Calculated properties

Crystal; Space group; System; lab value; Theory; Result
tetragonal Ta₂InLiN₄; I4̄m2, tetragonal; -; -; PET-MAD-S 1.6 (machine-learned potential); softest optical mode frequency at q = 0 (negative if unstable) 103.1 cm⁻¹
C; -; isolated sheet, in-plane strain: -1.6%, biaxial; -; LCBOP (force field); softest optical mode frequency at q = 0 (negative if unstable) 805.3 cm⁻¹
tetragonal WTaC₂; P4/mmm, tetragonal; +1.5% biaxial strain in (001), no Poisson relaxation; -; PET-OMAD-S (machine-learned potential); softest optical mode frequency at q = 0 (negative if unstable) -68.01 cm⁻¹
ZnSiSe3; R3c; -; -; MACE-MPA-0 (machine-learned potential); softest optical mode frequency at q = 0 (negative if unstable) -30.87 cm⁻¹
B3 AlAs; -; under uniaxial strain of -0.75% in the [111] direction; -; GFN1-xTB (tight binding); softest optical mode frequency at q = 0 (negative if unstable) 339.2 cm⁻¹
trigonal GaScCu₂O₄; P3̄m1, trigonal; -; -; MACE-MPA-0 (machine-learned potential); softest optical mode frequency at q = 0 (negative if unstable) 51.18 cm⁻¹
cubic ordered Ge₀.₁₂₅Si₀.₈₇₅; P4̄3m, cubic; biaxially strained by -1.5% in the (001) plane; -; PET-OMat-S (machine-learned potential); softest optical mode frequency at q = 0 (negative if unstable) 120.0 cm⁻¹
rhombohedral TiAl₂BaO₆; R32, rhombohedral; -; -; MACE-MPA-0+D3(BJ) (machine-learned potential); softest optical mode frequency at q = 0 (negative if unstable) -346.0 cm⁻¹
trigonal ordered Ga₀.₇₅Al₀.₂₅N; P3m1, trigonal; biaxially strained by +3% in the (0001) plane; -; r2SCAN meta-GGA; softest optical mode frequency at q = 0 (negative if unstable) 113.8 cm⁻¹
BaSrHfSnO6; Pmmm; -; -; r2SCAN meta-GGA; softest optical mode frequency at q = 0 (negative if unstable) -46.29 cm⁻¹
HP3-SiS₂; -; -; -; PBE+D3; softest optical mode frequency at q = 0 (negative if unstable) 122.7 cm⁻¹
PtSnSe₄; -; isolated sheet, in-plane strain: -1%, biaxial; -; DFT (PBEsol); softest optical mode frequency at q = 0 (negative if unstable) 78.49 cm⁻¹
cassiterite (SnO₂); -; -; -; DFT-LDA; softest optical mode frequency at q = 0 (negative if unstable) 58.73 cm⁻¹
orthorhombic SnPb₂Se₃; Immm, orthorhombic; -; -; DFT (PBEsol); softest optical mode frequency at q = 0 (negative if unstable) 11.51 cm⁻¹
cubic SnAgKF₆; F4̄3m, cubic; -; -; PBE+D3(BJ); softest optical mode frequency at q = 0 (negative if unstable) -84.35 cm⁻¹
calcite-type CdCO₃; -; -; -; RPBE; softest optical mode frequency at q = 0 (negative if unstable) 74.26 cm⁻¹
monoclinic NbTaAg₂O₆; C2, monoclinic; -; -; MACE-MPA-0 (machine-learned potential); softest optical mode frequency at q = 0 (negative if unstable) -34.58 cm⁻¹
Cu3Ga; Pm-3m; -; -; r2SCAN meta-GGA; softest optical mode frequency at q = 0 (negative if unstable) 156.6 cm⁻¹
YSc2N3; P-3m1; -2% uniaxial strain along [0001]; -; r2SCAN meta-GGA; softest optical mode frequency at q = 0 (negative if unstable) 155.9 cm⁻¹
rhombohedral GaIn₃SbP₃; R3m, rhombohedral; biaxially strained by -1% in the (0001) plane; -; r2SCAN meta-GGA; softest optical mode frequency at q = 0 (negative if unstable) 57.90 cm⁻¹
PtAl2; I4/mmm; -; -; EAM (force field); softest optical mode frequency at q = 0 (negative if unstable) 164.7 cm⁻¹
orthorhombic AlCuBr₄; Cmmm, orthorhombic; -; -; PBE+D3(BJ); softest optical mode frequency at q = 0 (negative if unstable) -50.12 cm⁻¹
2H-ZnS; -; -3.6% biaxial strain in (112̄0), no Poisson relaxation; "unstrained ZnS (phase not stated): refractive index 2.35 (at 589 nm, 293 K); unstrained ZnS (zinc blende, F-43m): electronic permittivity 5.1"; DFT (PBE); "softest optical mode frequency at q = 0 (negative if unstable) 59.86 cm⁻¹; average high-frequency dielectric constant 5.839; long-wavelength index of refraction (isotropic average) 2.417"
fluorite-type MgF₂; Fm3̄m, cubic; -; "MgF2 (P42/mnm): size of the birefringence 0.012 (single crystal, green light, optically positive); MgF2 (rutile, P42/mnm): electronic permittivity 1.9; MgF2 (tetragonal, P42/mnm): refractive index 1.38 (anisotropic)"; DFT (PBEsol); "softest optical mode frequency at q = 0 (negative if unstable) 258.0 cm⁻¹; average high-frequency dielectric constant 2.121; long-wavelength index of refraction (isotropic average) 1.456; optical birefringence (extraordinary minus ordinary) 0.000"
hexagonal Mg₂RbCsI₆; P6̄m2, hexagonal; -; -; PET-MAD-S 1.6+D3(BJ) (machine-learned potential); softest optical mode frequency at q = 0 (negative if unstable) 24.05 cm⁻¹
rhombohedral Sb₂STe₂; R3m, rhombohedral; biaxially strained by -0.5% in the (0001) plane; -; DFT-LDA; softest optical mode frequency at q = 0 (negative if unstable) 54.40 cm⁻¹
monoclinic LuLaO₃; P2₁/m, monoclinic; -; -; DFT (PBE); softest optical mode frequency at q = 0 (negative if unstable) 78.23 cm⁻¹
rhombohedral Mg₂PCl; R3m, rhombohedral; -; -; MACE-MPA-0 (machine-learned potential); softest optical mode frequency at q = 0 (negative if unstable) 53.87 cm⁻¹
LuIn2N3; Immm; -; -; MACE-MPA-0 (machine-learned potential); softest optical mode frequency at q = 0 (negative if unstable) 105.4 cm⁻¹
rocksalt SnSb; -; under uniaxial strain of -1% in the [001] direction; -; DFT-LDA; softest optical mode frequency at q = 0 (negative if unstable) 80.98 cm⁻¹
hexagonal MgRbBO₃; P6₃/mmc, hexagonal; -; -; r2SCAN+rVV10; softest optical mode frequency at q = 0 (negative if unstable) 94.20 cm⁻¹
GeSiO4; P-421m; on the lattice of SnSiO4; -; DFT (PBE); softest optical mode frequency at q = 0 (negative if unstable) 83.20 cm⁻¹